First-principles data

r2SCAN meta-GGA gives KCdBe2F8 (C2/m) a formation energy of -2.87 eV/atom.
r2SCAN meta-GGA predicts that CaLaPd6 (P-6m2, hexagonal) has a formation energy of -0.64 eV/atom.
r2SCAN meta-GGA gives Au2Zn3Al (Cmcm, orthorhombic) a formation energy of -0.17 eV/atom.
r2SCAN meta-GGA predicts that Y2CoRuSi2 (P-4m2, tetragonal) has a formation energy of -0.80 eV/atom.